Calculated properties

formula	symmetry	system	method	calculated band gap [eV]
ScAlO3	Pmc21	on the lattice of YAlO3	HSE	5.27
rhombohedral SrPtCuZn	#160	+1.6% [1-100] uniaxial strain	HSE	0.00